Simulation summary

According to MACE-MPA-0 (machine-learned potential), Cu3O2 (R-3m) has an elastic constant C44 of 10.46 GPa, a Poisson's ratio (Hill average) of 0.353, a longitudinal speed of sound in a polycrystal of 2.914 km/s, a transverse speed of sound in a polycrystal of 1.390 km/s and an elastic Debye temperature of 193.7 K. According to PET-OMat-S (machine-learned potential), HfTi2Ta2N5 (R-3m) has an elastic constant C44 of 169.4 GPa, a Poisson's ratio (Hill average) of 0.317, a longitudinal speed of sound in a polycrystal of 6.262 km/s, a transverse speed of sound in a polycrystal of 3.241 km/s and an elastic Debye temperature of 493.3 K. According to SevenNet-0 (machine-learned potential), Ag6In2SnSb (P-6m2) has an elastic constant C44 of 3.67 GPa and a Poisson's ratio (Hill average) of 0.464. At the BEEF-vdW level, NaCuSe (P63/mmc) shows an elastic constant C44 of 12.39 GPa, a Poisson's ratio (Hill average) of 0.285, a longitudinal speed of sound in a polycrystal of 3.929 km/s, a transverse speed of sound in a polycrystal of 2.155 km/s and an elastic Debye temperature of 259.3 K. According to SevenNet-0+D3(BJ) (machine-learned potential), Ca2CdO3 (P-3m1) has an elastic constant C44 of 54.44 GPa, a Poisson's ratio (Hill average) of 0.288, a longitudinal speed of sound in a polycrystal of 6.303 km/s, a transverse speed of sound in a polycrystal of 3.440 km/s and an elastic Debye temperature of 478.7 K. At the PET-OMat-S (machine-learned potential) level, HfZr4Zn5 (P4/mmm) shows an elastic constant C44 of 67.55 GPa, a Poisson's ratio (Hill average) of 0.337, a longitudinal speed of sound in a polycrystal of 4.503 km/s, a transverse speed of sound in a polycrystal of 2.234 km/s and an elastic Debye temperature of 282.3 K. At the r2SCAN level, Mn13CoIr2 (P4/mmm) (remark: doubtful: it relaxed to a cell whose proportions differ from the given one's by over 8%) shows an elastic constant C44 of 84.55 GPa and a largest spin moment on one atom of 3.954 μB. According to r2SCAN, Ca6IrO (P-31m) has an elastic constant C44 of 5.81 GPa, a Poisson's ratio (Hill average) of 0.336, a longitudinal speed of sound in a polycrystal of 3.502 km/s, a transverse speed of sound in a polycrystal of 1.742 km/s and an elastic Debye temperature of 183.4 K. According to PBEsol, Pb3CdSe4 (I4/mmm) has an elastic constant C44 of 16.63 GPa, a Poisson's ratio (Hill average) of 0.286, a longitudinal speed of sound in a polycrystal of 3.392 km/s, a transverse speed of sound in a polycrystal of 1.857 km/s and an elastic Debye temperature of 205.5 K. According to MEAM (force field), Fe5Co4Ni (P4/m) has an elastic constant C44 of 152.9 GPa, a Poisson's ratio (Hill average) of 0.344, a longitudinal speed of sound in a polycrystal of 6.104 km/s, a transverse speed of sound in a polycrystal of 2.976 km/s and an elastic Debye temperature of 439.3 K. At the PET-OMat-S (machine-learned potential) level, CaLaRu4Ge4 (P4/mmm) shows an elastic constant C44 of 49.59 GPa, a Poisson's ratio (Hill average) of 0.284, a longitudinal speed of sound in a polycrystal of 4.816 km/s, a transverse speed of sound in a polycrystal of 2.645 km/s and an elastic Debye temperature of 330.0 K. According to PBEsol, NaIn3Sb2Te2 (P-4m2) has an elastic constant C44 of 5.18 GPa, a Poisson's ratio (Hill average) of 0.371, a longitudinal speed of sound in a polycrystal of 2.916 km/s, a transverse speed of sound in a polycrystal of 1.322 km/s and an elastic Debye temperature of 133.9 K.